Simulation summary

wurtzite GaN co-doped with Zn (8.33% of cation sites) and Hf (8.33% of cation sites) (biaxially strained (+2%) (0001) film, single Ga₄₀Zn₄Hf₄N₄₈ SQS, coherent polarization reversal through the layered hexagonal phase) was studied in r²SCAN+rVV10, where its average displacement of the anions with respect to the cations equals 1.164 Å and its path-averaged dynamical charge of the anion equals -3.05 e.
polar orthorhombic (Pca21) ZrO₂ with La on 6.25% of the cation sites and Nb on 6.25% of the cation sites ((001) film with εxx = εyy = +2% in the film plane, one Zr₂₈La₂Nb₂O₆₄ SQS supercell, homogeneous reversal, former spacer layers carrying the polarization afterwards and former polar layers acting as spacers) was studied in r²SCAN+rVV10, where its average displacement of the anions with respect to the cations equals 0.491 Å and its path-averaged dynamical charge of the anion equals -1.89 e.
wurtzite GaN co-doped with Mg (8.33% of cation sites) and Zr (8.33% of cation sites) (biaxially strained (0%) (0001) film, single Ga₄₀Mg₄Zr₄N₄₈ SQS, coherent polarization reversal through the layered hexagonal phase) was studied in r²SCAN+rVV10, where its average displacement of the anions with respect to the cations equals 1.236 Å and its path-averaged dynamical charge of the anion equals -2.99 e.
Within r²SCAN+rVV10, Se-for-anion substituted Pca21 Hf₀.₅Zr₀.₅O₂, 6.25% of the anion sites (zero external stress, one special quasi-random Hf₁₆Zr₁₆O₆₀Se₄ cell, domain-wall-free switching with interchange of the spacer and polar layers) is found to have an average displacement of the anions with respect to the cations of 0.576 Å and a path-averaged dynamical charge of the anion of -1.96 e.
Within r²SCAN+rVV10, wurtzite AlN with Mg on 8.33% of the cation sites and Zr on 8.33% of the cation sites ((0001) film at +3% biaxial strain, one quasi-random Al40Mg4Zr4N48 cell, uniform polarization reversal through the layered hexagonal structure) is found to have an average displacement of the anions with respect to the cations of 0.983 Å and a path-averaged dynamical charge of the anion of -3.06 e.
polar orthorhombic (Pca21) HfO₂ with Ba on 6.25% of the cation sites and Ta on 12.5% of the cation sites (stress-free, single Hf₂₆Ta₄Ba₂O₆₄ special quasirandom structure, collective polarization reversal through the nonpolar tetragonal intermediate) was studied in r²SCAN+rVV10 (remark: the tetragonal structure is no minimum here, so the path may pass by others), where its average displacement of the anions with respect to the cations equals 0.590 Å and its path-averaged dynamical charge of the anion equals -1.91 e.
Within r²SCAN+rVV10, wurtzite AlN co-doped with Mg (16.7% of cation sites) and Zr (16.7% of cation sites) (biaxially strained (+1%) (0001) film, single Al₃₂Mg₈Zr₈N₄₈ SQS, coherent polarization reversal through the layered hexagonal phase) is found to have an average displacement of the anions with respect to the cations of 1.038 Å and a path-averaged dynamical charge of the anion of -3.02 e.
Within r²SCAN+rVV10, orthorhombic Pca2_1 Hf₀.₅Zr₀.₅O₂:Sr (3.12% of cation sites) with compensating vacancies on 1.56% and additional uncompensated vacancies on 1.56% of the O sites (zero external stress, one special quasi-random Zr₁₆Hf₁₅SrO₆₂ cell, domain-wall-free switching with interchange of the spacer and polar layers) is found to have an average displacement of the anions with respect to the cations of 0.517 Å and a path-averaged dynamical charge of the anion of -2.01 e.
polar orthorhombic (Pca21) HfO₂ with La on 6.25% of the cation sites and Ta on 6.25% of the cation sites ((001) film with εxx = εyy = -2% in the film plane, one Hf₂₈La₂Ta₂O₆₄ SQS supercell, homogeneous reversal, former spacer layers carrying the polarization afterwards and former polar layers acting as spacers) was studied in r²SCAN+rVV10, where its average displacement of the anions with respect to the cations equals 0.588 Å and its path-averaged dynamical charge of the anion equals -2.03 e.
Pca2₁ HfO₂ with 6.25% Ca on cation sites, compensated by vacancies on 3.12% of O sites ((111) film with εxx = εyy = +2% in the film plane, one Hf₃₀Ca₂O₆₂ SQS supercell, homogeneous reversal, former spacer layers carrying the polarization afterwards and former polar layers acting as spacers) was studied in r²SCAN+rVV10, where its average displacement of the anions with respect to the cations equals 0.439 Å and its path-averaged dynamical charge of the anion equals -1.95 e.
Within r²SCAN+rVV10, polar orthorhombic (Pca21) HfO₂ with Al on 6.25% of the cation sites and Mo on 3.12% of the cation sites (stress-free, single Hf₂₉Al₂MoO₆₄ special quasirandom structure, collective polarization reversal through the nonpolar tetragonal intermediate) (remark: the tetragonal structure is distorted) is found to have an average displacement of the anions with respect to the cations of 0.510 Å and a path-averaged dynamical charge of the anion of -1.94 e.
Pca2₁ HfO₂ with 6.25% Sr on cation sites, compensated by vacancies on 3.12% of O sites ((001)-oriented film at +2% epitaxial strain, biaxial, one Hf₃₀Sr₂O₆₂ special quasirandom structure, uniform switching through the Pbcm phase, oxygen ions passing through the cation planes) was studied in r²SCAN+rVV10, where its average displacement of the anions with respect to the cations equals 0.710 Å and its path-averaged dynamical charge of the anion equals -2.08 e.
Within r²SCAN+rVV10, polar orthorhombic (Pca21) ZrO₂ with Ge on 3.12% of the cation sites and Ti on 3.12% of the cation sites (stress-free, single Zr₃₀GeTiO₆₄ special quasirandom structure, collective polarization reversal through the nonpolar tetragonal intermediate) is found to have an average displacement of the anions with respect to the cations of 0.518 Å and a path-averaged dynamical charge of the anion of -1.96 e.
Pca2₁ HfO₂ with 6.25% Ba on cation sites, compensated by vacancies on 3.12% of O sites ((001)-oriented film at 0% epitaxial strain, biaxial, one Hf₃₀Ba₂O₆₂ special quasirandom structure, uniform switching through the Pbcm phase, oxygen ions passing through the cation planes) was studied in r²SCAN+rVV10, where its average displacement of the anions with respect to the cations equals 0.646 Å and its path-averaged dynamical charge of the anion equals -2.06 e.
polar orthorhombic (Pca21) ZrO₂ with Y on 3.12% of the cation sites and V on 3.12% of the cation sites (stress-free, single Zr₃₀YVO₆₄ special quasirandom structure, collective polarization reversal through the nonpolar tetragonal intermediate) was studied in r²SCAN+rVV10, where its average displacement of the anions with respect to the cations equals 0.524 Å and its path-averaged dynamical charge of the anion equals -1.95 e.
polar orthorhombic (Pca21) ZrO2 with La on 9.38% of the cation sites and V on 9.38% of the cation sites (stress-free, one quasi-random Zr26La3V3O64 cell, uniform polarization reversal with oxygen crossing the cation planes, through Pbcm) was studied in r²SCAN+rVV10 (remark: the polar phase is strongly distorted), where its average displacement of the anions with respect to the cations equals 0.893 Å and its path-averaged dynamical charge of the anion equals -2.05 e.
Within r²SCAN+rVV10, Pca2₁ Hf₀.₅Zr₀.₅O₂ with 3.12% Ba on cation sites, compensated by vacancies on 1.56% of O sites ((111)-oriented film at +1% epitaxial strain, biaxial, one Zr₁₆Hf₁₅BaO₆₃ special quasirandom structure, uniform switching through the Pbcm phase, oxygen ions passing through the cation planes) is found to have an average displacement of the anions with respect to the cations of 0.697 Å and a path-averaged dynamical charge of the anion of -2.04 e.
Within r²SCAN+rVV10, polar orthorhombic (Pca21) ZrO2 with S on 6.25% of the anion sites (stress-free, Zr32O60S4 cell, uniform polarization reversal with the polar and spacer layers swapping roles) is found to have an average displacement of the anions with respect to the cations of 0.599 Å and a path-averaged dynamical charge of the anion of -1.96 e.
polar orthorhombic (Pca21) ZrO2 with Ga on 6.25% of the cation sites and compensating vacancies on 1.56% of the O sites ((111) film at 0% biaxial strain, one quasi-random Zr30Ga2O63 cell, uniform polarization reversal with the polar and spacer layers swapping roles) was studied in r²SCAN+rVV10, where its average displacement of the anions with respect to the cations equals 0.453 Å and its path-averaged dynamical charge of the anion equals -1.97 e.
wurtzite AlN co-doped with Be (16.7% of cation sites) and Zr (16.7% of cation sites) (zero stress, one Al₃₂Be₈Zr₈N₄₈ SQS supercell, coherent switching path through the planar layered-hexagonal structure) was studied in r²SCAN+rVV10, where its average displacement of the anions with respect to the cations equals 1.077 Å and its path-averaged dynamical charge of the anion equals -2.93 e.
polar orthorhombic (Pca21) ZrO2 with La on 3.12% of the cation sites, Sc on 3.12% of the cation sites and compensating vacancies on 1.56% of the O sites (stress-free, one quasi-random Zr30LaScO63 cell, uniform polarization reversal with oxygen crossing the cation planes, through Pbcm) was studied in r²SCAN+rVV10, where its average displacement of the anions with respect to the cations equals 0.698 Å and its path-averaged dynamical charge of the anion equals -2.02 e.
Within r²SCAN+rVV10, S-for-anion substituted Pca21 ZrO₂, 3.12% of the anion sites (zero stress, Zr₃₂O₆₂S₂ supercell, homogeneous switching with the polar and spacer layers exchanging roles) is found to have an average displacement of the anions with respect to the cations of 0.599 Å and a path-averaged dynamical charge of the anion of -1.97 e.
Within r²SCAN+rVV10, wurtzite GaN with Ca on 8.33% of the cation sites and Ti on 8.33% of the cation sites ((0001) film at -2% biaxial strain, one quasi-random Ga40Ca4Ti4N48 cell, uniform polarization reversal through the layered hexagonal structure) is found to have an average displacement of the anions with respect to the cations of 1.334 Å and a path-averaged dynamical charge of the anion of -2.93 e.